Computed values

Compound & Symmetry & Functional & Result \\
\hline
La6P3OS2 & C2/m, monoclinic & r²SCAN+rVV10 & single-crystal elastic constant C11 179 GPa; single-crystal elastic constant C12 38.7 GPa; single-crystal elastic constant C13 36.5 GPa; single-crystal elastic constant C22 147 GPa; single-crystal elastic constant C23 75.0 GPa; single-crystal elastic constant C33 143 GPa \\
Sr2N2I & C2/c, monoclinic & hybrid DFT (HSE06) & calculated min. direct gap 1.07 eV; calculated band gap with SOC 0.90 eV \\